Q: What does r2SCAN meta-GGA give for the Ti-Al compound TiAl (P4/mmm) (L1₀, uniaxial tension along [110], other stresses relaxed) (remark: past the first instability in r2SCAN)?
A: The separation of the neighboring titanium atoms pulled apart most under tensile loading to 16.2% strain is 3.268 Å and the separation of the neighboring titanium atoms pulled apart most under tensile loading to 17.5% strain is 3.303 Å.